Simulation summary

4H-CSi (No. 186), Cl on the C site adjacent to Sc on the Si site, 4H polytype, charge -1, spin 1/2, on the hexagonal site of C and the quasi-cubic site of Si, about C1 symmetry, nucleus: Si with 3 C at 1.83 to 1.84 Å, 1 Cl at 2.38 Å and 3 Si at 2.63 to 2.64 Å, with the most spin | PBEsol on HSE06 geometries | Voronoi atomic spin population ρ 0.246 electrons
m-HfO2, Lu on the Hf site adjacent to Ta on the Hf site, charge -1, spin 1/2, about C1 symmetry, nucleus: Hf with 7 O at 2.06 to 2.25 Å, 3.43 Å from the atom with the most spin | DD-PBE0 on HSE06 geometries | Voronoi atomic spin population ρ 0.009 electrons
c-Si, substitutional Se dopant adjacent to a F interstitial, charge 0, spin 1/2, about Cs symmetry, nucleus: Si with 3 Si at 2.34 Å and 1 Se at 2.41 Å, 4.15 Å from the atom with the most spin | DD-PBE0 on HSE06 geometries (remark: probably depends on the cell's size; sensitive to the k-mesh) | Voronoi atomic spin population ρ 0.060 electrons
monoclinic ZrO2 (P21/c), C on O's site next to N on O's site, charge 0, spin 1/2, on the O site with 4 Zr at a mean 2.21 Å and the O site with 3 Zr at a mean 2.09 Å, about C1 symmetry, nucleus: Zr with 6 O at 2.07 to 2.31 Å and 1 C at 2.41 Å, 3.69 Å from the atom with the most spin | r²SCAN on HSE06 geometries (remark: this charge is never the stable one) | Voronoi atomic spin population ρ 0.068 electrons